Simulation summary

monoclinic RuSeTe in #14
functional: DFT (PBEsol)
lowest optical phonon at the zone centre (negative if imaginary): 98.98 cm⁻¹

tetragonal gold gallium tin antimonide Au₇GaSn₂Sb₂ in #139, neutral Ga-on-Sb antisite defect, 24-site supercell, all Δμ = 0 relative to the elemental phases
functional: SevenNet-0 (machine-learned potential)
formation energy: -0.27 eV

monoclinic Si₇C₂Ge₅ in #5, neutral C-on-Ge antisite defect (site 3 of 3), 56-atom host supercell
functional: hybrid DFT (HSE06)
mean outward shift of the defect site's first shell of neighbours: -0.353 Å
largest shift of a host atom: 0.356 Å

Ag2GaGeTe4 in I-4, neutral Ga vacancy, 32-atom cell
functional: hybrid DFT (HSE06)
density of states within about 0.4 eV of the Fermi level: 0.258 states/eV per atom

scheelite ScVO₄, Zn at the Sc position, 1/10 substitution
functional: BEEF-vdW
remark: doubtful: it includes the strain energy of another functional's geometry
substitution energy: 7.76 eV

Sc8As3Te4S in R-3m, neutral As vacancy, 32-atom cell
functional: r²SCAN+SOC
density of states within about 0.4 eV of the Fermi level: 0.528 states/eV per atom

trigonal Pt₇Ni₂ intermetallic in #162, (11-20) surface, 4.7 Å thick film
functional: DFT (PBEsol)
magnetic moment: 0.22 μB/atom

NiAs-type BaO, Br at the O position, 6.25% Br-doped
functional: r²SCAN+D3(BJ)-ATM
remark: doubtful
net spin moment of the cell: 0.092 μB
largest spin moment on one atom: 0.003 μB

AgCu7 in P4/mmm
functional: DFT (LDA)
remark: doubtful: it includes the strain energy of another functional's geometry
formation energy: 0.07 eV/atom

NbMoS2Se2 in P-1, neutral Se-on-S antisite (next to 2 Mo and 1 Nb), 24-atom cell
functional: r²SCAN+rVV10
mean outward shift of the defect site's first shell of neighbours: 0.038 Å
largest shift of a host atom: 0.054 Å

cubic HfPtCuIn intermetallic in #216
functional: PET-OMat-S (machine-learned potential)
remark: without LO-TO splitting
highest zone-center phonon: 148 cm-1

orthorhombic CuBSe₂(010) surface in #33, 11.0 Å thick film
functional: DFT (PBEsol)
electron affinity: 3.60 eV

orthorhombic molybdenum platinum germanide Mo₁₂PtGe₃ in #47, Ga at the Ge position (site 2 of 2), 1/6 substitution
functional: DFT (r2SCAN)
density of states within about 0.4 eV of the Fermi level: 0.507 states/eV per atom

tetragonal potassium platinum gold oxide K₅PtAuO₂ in #123
functional: MACE-MPA-0 (machine-learned potential)
shear modulus (Hill average): 10.75 GPa
Young's modulus (Hill average): 27.31 GPa
elastic constant C11: 34.10 GPa
elastic constant C12: 6.68 GPa
elastic constant C13: 10.22 GPa
elastic constant C33: 64.74 GPa

NaSnBr3, sheet
functional: hybrid DFT (HSE06)
electron affinity: 3.75 eV

Cd2BiAsO6 in Cmc21, neutral H interstitial, 40-atom cell, from the pure elements
functional: DFT (LDA)
remark: doubtful: it includes the strain energy of another functional's geometry
formation energy: 0.36 eV

MgSc2Sn2 in P4/mbm
functional: DFT (PBEsol)
lowest optical phonon at the zone centre (negative if imaginary): 93.24 cm⁻¹

tetragonal Ir₃Rh intermetallic in #123, neutral Ir-on-Rh antisite defect, 32-atom simulation cell, Ir-rich chemical potentials
functional: SevenNet-0 (machine-learned potential)
formation energy: -0.13 eV

nickel zinc germanide Ni₆Zn₂Ge, (10-10) film, around 12 Å in thickness, indices relative to the ordered structure's axes, outermost Ni exchanged for Au
functional: hybrid DFT (HSE06)
work function: 4.97 eV

tetragonal Nb₃W₄Mo intermetallic in #123, neutral Nb vacancy (site 2 of 2), 32-site supercell, all Δμ = 0 relative to the elemental phases
functional: PET-OMat-S (machine-learned potential)
formation energy: 4.68 eV

Ti4Pd5Zn in P4/mmm, neutral Zn-on-Ti antisite (site 1 of 2), 40-atom cell
functional: BEEF-vdW
density of states within about 0.4 eV of the Fermi level: 1.006 states/eV per atom

orthorhombic uranium tungsten carbide UWC₂(100) surface in #62, 11.2 Å thick film
functional: LDA (VWN)
remark: doubtful: it includes the strain energy of another functional's geometry
surface energy: 3.89 J/m2

monoclinic barium scandium gold selenide BaScAuSe₃(010) surface in #11, 6.1 Å thick film
functional: DFT (PBEsol)
electron affinity: 3.60 eV

Ta3W2Mo in Cmmm
functional: HSEsol
density of states within about 0.4 eV of the Fermi level: 0.629 states/eV per atom